Calculated properties

## CsAgSe [Cmcm, no. 63]
HLE17 results
effective mass of electrons: 0.52 m_e

## WMn2Ge [P4/mmm]
MACE-MPA-0 (machine-learned potential) results
bulk modulus K: 152 GPa

## ordered Ge0.5Si2.5N4 [F-43m, no. 216]
HSE06@PBE results
computed direct band gap: 4.870 eV

## ordered Hg0.4Cd0.6Te [R3m, no. 160], biaxially strained by +2% in the (11-20) plane
BLYP+D3(BJ) results
atomic volume: 35.7 Å^3/atom

## LiNb13O33 [C2/m], +2.25% shear strain between [100] and [010]
HSE06 results
remark: doubtful: the cells may differ in a second way, such as a distortion that only some of them made, so their differences needn't come from the stated change
effective mass of electrons: 0.85 m_e

## NaAg2YCl6 [R3]
r2SCAN results
G_VRH: 8.32 GPa
isotropic Young's modulus in the Voigt–Reuss–Hill (VRH) scheme: 23.02 GPa
c11: 44.80 GPa
c12: 28.61 GPa
c13: 27.63 GPa

## TaNb3C4 [Pm-3m]
TPSS results
atomic volume: 11.4 Å^3/atom

## SrPbGe2O6 [Fm-3m, no. 225], uniaxially strained by +0.75% along [111]
vdW-DF3-opt2 results
atomic volume: 11.4 Å^3/atom